Computed values

| Formula | Symmetry | Theory | Average energy of a set of vacancies [eV] |
|---|---|---|---|
| Fe3Al8 | C2/c | DFT-r2SCAN | 1.30 |
| Y2Cu3 | Cmcm | DFT-r2SCAN | 1.31 |
| Ni₂Ge | P6₃/mmc, no. 194 | DFT-r2SCAN | -0.14 |
| GdNi₂Al₃ | P6/mmm, no. 191 | DFT-r2SCAN | 1.57 |
| La3Ni3Sn | P63/m | DFT-r2SCAN | 1.66 |
| La3Zn3Al2 | Cmcm | DFT-r2SCAN | 1.35 |
| WRu₃Si₂ | P4/mmm, no. 123 | DFT-r2SCAN | 1.78 |
| Zr₆NiGa₂ | P6̄2m, no. 189 | DFT-r2SCAN | 2.04 |
| CaNiGa₄ | Cmcm, no. 63 | DFT-r2SCAN | 0.90 |
| Ni3Cu2Al | P-3m1 | DFT-PBEsol | 1.69 |
| TmPtCuSi2 | P4/nmm | DFT-r2SCAN | 1.50 |
| Ca₆Ir₂In | Immm, no. 71 | DFT-r2SCAN | 0.69 |
| CaNiIr | Imma, no. 74 | DFT-r2SCAN | 1.60 |
| AgSb | Pmma, no. 51 | r2SCAN+rVV10 | 0.58 |
| MnRhGe | Pnma, no. 62 | DFT-r2SCAN | 1.49 |
| NdAuIn | P6̄2m, no. 189 | DFT-PBEsol | 1.42 |
| GdDy₃Ni₄ | Pm, no. 6 | DFT-r2SCAN | 1.61 |
| PrMgSi2 | I41/amd | DFT-r2SCAN | 1.18 |
| TiAuAl | P6₃/mmc, no. 194 | DFT-r2SCAN | 1.37 |
| Fe3Co7 | C2/m | r2SCAN+rVV10 | 1.88 |
| ErCu₆Al₆ | Immm, no. 71 | DFT-r2SCAN | 1.41 |
| γ-Ni | - | DFT-r2SCAN | 1.54 |
| Tc₃Fe₂Si₃ | P6₃/mcm, no. 193 | DFT-r2SCAN | 1.89 |
| CaYSi₂ | Amm2, no. 38 | DFT-r2SCAN | 1.65 |